Computed values

Calculations on an F atom (bonded to Zr of the surface) of reacted CF2 (split into CHFO (with OH from the slab, on Zr) and F (on Zr)) on hydroxylated m-ZrO₂(1̄11) at a bridging OH coverage of 4.5 nm⁻² (coverage 0.75 × 10¹⁴ cm⁻²) with r2SCAN+rVV10 (remark: other products may be lower) yield a fluorine–zirconium bond distance to the surface of 2.00 Å and a perpendicular height above the outermost heavy atom of the adsorbate-free substrate of 0.8 Å.
With LAK on r2SCAN geometries, we obtain for a Zn atom (bonded to 4 O; to 5 O without the defect; 2.25 Å from the defect) at interstitial H (charge -1; as a hydroxyl; nearest metals Zn at 2.2 Å, In at 2.4 Å, In at 2.5 Å, In at 2.7 Å and In at 3.1 Å) in amorphous In-Zn mixed oxide with a molar In-to-Zn ratio of 5:1 (remark: such values missed their lab check; a learned potential made the glass; the structure isn't a minimum in HSE06; it may ionize in a larger cell; metals trap two of the electrons, and in HSE06 such forms are almost never as stable as charge +1; includes a lasting rearrangement of the glass) a QCC C_Q for Zn-67 of 28.3 MHz.
With HSE06 at r2SCAN's lattice, we obtain for Ga on Al's site next to N on O's site in α-Al2O3 (R-3c) (charge +2, C1 symmetry, atom: the defect's N, with 1 O and 3 Al as neighbours) a highest single-atom vibrational wavenumber with all other atoms frozen of 732 1/cm.
With r²SCAN, we obtain for an In atom (bonded to 5 O; 2.82 Å from the defect) at an O vacancy with one H 3.4 Å away (charge -1; as H on metal; the missing O was bonded to 2 In, 1 Ga and 1 Zn; the metals nearest to the vacant site are In at 1.9 Å, In at 1.9 Å, In at 2.5 Å, Zn at 2.5 Å and Ga at 3.3 Å) in amorphous mixed oxide of indium, gallium and zinc in the atomic proportions 3:1:1 (remark: not checked against measurements; a learned potential made the glass; metals trap two of the electrons, and in HSE06 such forms are almost never as stable as charge +1; without the cell's charged background, about 0.2 eV higher per unit of positive charge; with the core hole its sign may differ) an initial-state In 1s core-level binding energy shift relative to the In average in the defect-free film of -0.49 eV and an initial-state In 1s core-level binding energy shift relative to the same atom in the defect-free structure of -0.72 eV.
Calculations on a Ga atom (bonded to 4 O at 1.81 to 1.89 Å) in amorphous Ga-Zn mixed oxide with a molar Ga-to-Zn ratio of 1:1 (quenched structure 8, no defects) with r²SCAN (remark: such values missed their lab check; a learned potential made the glass) yield a ⁷¹Ga C_Q of 15.1 MHz and a quadrupole asymmetry parameter η of 0.31.
With GGA-PBEsol, we obtain for adsorbed atomic P on the (110) surface of Mo (Im-3m) (unreconstructed, with the step along [1-11], on the vicinal (5 4 -1) surface with terraces 11.5 Å wide, one P per 8.1 Å of step, with P at the step, bonded to 2 Mo of the step's foot, 1 Mo of the terrace and 1 Mo of the step's edge) a height h above the ideal (unrelaxed) step edge of -0.38 Å, an in-plane offset Δx from the unrelaxed step edge in the step-down direction of 2.33 Å and a shortest phosphorus-molybdenum distance of 2.46 Å.
With r2SCAN + T-matrix, we obtain for Zr on Ga's site in beta-Ga2O3 (C2/m) (octahedral Ga site, charge +1) (remark: not checked against measurements; the defect's scattering is probably a little low; a charged defect's resonance can depend on the cell's size) a f_res,min from the phonon scattering phase shifts, sharp or broad resonance of 2.9 THz.
Calculations on an ordered monolayer of the sulfonic acid C6H6O3S (R-SO3H → RSO3* + H*, R = phenyl, H* on a surface anion) on bare RuO2(110) (3.4 molecules per nm², 2 per cell) with rev-vdW-DF2 (remark: not checked against measurements; r2SCAN+rVV10's magnetism here may be an artefact; without spin, though the layer may be magnetic) yield a ΔE_rxn per molecule (vs uncoated surface + gas, negative if favourable) of -2.83 eV and a grafting energy per unit area from the vapour onto the ungrafted surface (negative = favourable) of -9.6 eV/nm².
Calculations on H interstitial in amorphous In-Hf-O (In:Hf = 5:1) (155-atom supercell, sample 4) with r²SCAN (remark: a learned potential made the glass; not checked against measurements; the RPA puts such levels lower in energy) yield an E_CBM − ε(+1/-1) for the lowest-energy site at each q (hydride only at q = -1) of -1.07 eV and an energy separation EC − ET for the +1/-1 transition between the lowest-energy sites of the two charge states of -0.28 eV.
Calculations on substitutional P on the Ni site in amorphous Ni₅₀Zr₅₀ (averaged over sites) with RPBE on r2SCAN geometries (remark: the same calculation in r2SCAN missed its lab check; a learned potential made the glass; only 2 sites gave a value; sites were chosen for an easy hop of the host's atom) yield an Ea(vacancy hop) − Ea(Ni self-hop), from barrier difference minus vacancy binding of 0.53 eV.
With harmonic transition-state theory on RPBE//rev-vdW-DF2, we obtain for RuF₅* + Al* → RuF₄* + AlF* on Ru(0001) predosed to 13.8 Al per nm² (lateral cell area: 1.02 nm²) (remark: an adsorbed state may be short-lived; it may split as it lands; the surface itself rearranges; the barrier may be too high, as the path starts above the reactants' lowest state; may be too fast, as any rise to the separated fragments isn't counted; further bonds break past the saddle) a log10 of the forward rate coefficient in s⁻¹ per surface site at 200 °C, for unit coverages of the reactants of -2.3, a log10 of the forward rate coefficient in s⁻¹ per surface site at 300 °C, for unit coverages of the reactants of 0.4 and a log10 of the forward rate coefficient in s⁻¹ per surface site at 400 °C, for unit coverages of the reactants of 2.4.
Calculations on Y-site Mn in cubic yttria (Ia-3, No. 206) (charge -1, spin 5/2, on the Y site with 6 O at a mean 2.28 Å, about S6 symmetry, nucleus: Mn with 6 O at 2.30 Å, part of the defect and with the most spin) with r2SCAN on HSE06 geometries (remark: not checked against measurements) yield an e²Qq/h (⁵⁵Mn) of 28.6 MHz.